bare Ir(111) surface, surface Ir atom (bonded to 9 Ir, and to Co of the adsorbate; level with the adsorbate-free surface's top heavy atom) beside reacted Co(CO)3(NO) (split into C2CoNO3 (on Ir) and CO (on Ir)), adsorbed at a surface density of 0.98 × 10¹⁴ per cm² by RPBE ΔSCF on r2SCAN+rVV10 geometries (remark: its lab check passed, but had no case like this; other products may be lower) → BE(Ir 4f7/2) relative to the Fermi edge with single-line experimental calibration 60.36 eV, ΔE$_{B}$(Ir 4f7/2) relative to the substrate line -0.45 eV